1. Ti5Ru4Zn (P4/mmm): HSE06 hybrid DFT theoretical bandgap energy 0.00 eV
2. tetragonal Au2Cu (I4/mmm, tetragonal): r²SCAN+rVV10 (remark: doubtful: it includes the strain energy of another functional's geometry) E_f -0.05 eV per atom
3. rhombohedral B4PAsSb2(11-20) surface (R3m, rhombohedral), slab thickness = 3.5 Å: HSE06 hybrid DFT CBM depth below vacuum 3.83 eV
4. FrNiBr3 (P63/mmc): r²SCAN+rVV10 maximum local spin moment 1.551 Bohr magnetons
5. cubic TiFe4In (F-43m, cubic), neutral antisite Fe on the Ti sublattice (FeTi), supercell size: 24 atoms: MGGAC (remark: doubtful) D(E) averaged from about 0.4 eV below to about 0.4 eV above EF 0.774 states/eV per atom, spin polarization near the Fermi level -43.38 %, net spin magnetic moment per cell 37.93 Bohr magnetons, maximum local spin moment 3.086 Bohr magnetons
6. Hf2SnS5Se, nanosheet: DFT (PBEsol) CBM depth below vacuum 5.49 eV
7. Heusler NbRu2Al, Ru-site Ga (GaRu), 1-in-16 replacement: OFR2 D(E) averaged from about 0.4 eV below to about 0.4 eV above EF 0.382 states/eV per atom
8. Pt2In3 (P-3m1), Mg substituting for In (6-fold site), 1 in 18: rev-vdW-DF2 (remark: doubtful: it includes the strain energy of another functional's geometry) substitution energy E_sub -0.82 eV